Computed values

1. bare molybdenum(110), reaction C2H5S* + H2 → EtSH + H* at a full inhibitor layer of ethanethiol (bound by EtSH → C2H5S* + ½ H2; 5.9 per nm²), 1.54 nm² cell: optB88-vdW//r2SCAN+rVV10 (remark: r2SCAN+rVV10 missed its lab check on layers' densities and losses) reaction energy (from the separated reactants to the adsorbed products) 0.83 eV, reaction energy (from the separated reactants to the separated products) 1.61 eV, desorption energy of the gaseous product 0.79 eV
2. the aqueous half-reaction [SnCl(OH)4(H2O)]⁻ + 2 H⁺ + 2 e⁻ ⇌ [SnCl(OH)2]⁻ + 3 H2O: r2SCAN-D4/SMD//B3LYP-D4 with 12 explicit outer waters (remark: the method's mean absolute error on like measurements is 0.30 V) standard reduction potential vs SHE 0.04 V